## wurtzite AlN (space group P63mc, No. 186), Er_Al, neutral charge state
r²SCAN results
distance between Er and its 3 nearest N neighbours: 2.13 Å
Er–N stretching force constant for the 3 nearest N neighbors: 12.5 eV/Å²
interatomic distance r(Er–N) to the 4th closest N atom: 2.17 Å
Er–N stretching force constant for the 4th nearest N atom: 10.0 eV/Å²

## wurtzite GaN (space group P63mc, No. 186), Er_Ga, neutral charge state
GGA-PBEsol results
remark: from a small supercell, whose images affect the defect strongly
distance between Er and its 3 nearest N neighbours: 2.14 Å
Er–N stretching force constant for the 3 nearest N neighbors: 12.1 eV/Å²
interatomic distance r(Er–N) to the 4th closest N atom: 2.17 Å
Er–N stretching force constant for the 4th nearest N atom: 10.5 eV/Å²